Calculated properties

According to ωB97X-D3(BJ), gaseous Si(tBu)Cl3⁺ (doublet, cation of: (tert-butyl)trichlorosilane) has an energy of zero-point vibrations of 3.436 eV.
According to ωB97X-D3(BJ), gaseous Ni(PF3)2⁺ (doublet, cation of: bis(trifluorophosphine)nickel) has an energy of zero-point vibrations of 0.592 eV.